Crystal & Method & Calculated maximum bandgap in the neighbourhood of the Fermi energy [eV] & Calculated energy of the lowest unoccupied state relative to the highest occupied state [eV] \\
\hline
elpasolite Cs₂F₆NaY & TPSS & 7.694 & 7.694 \\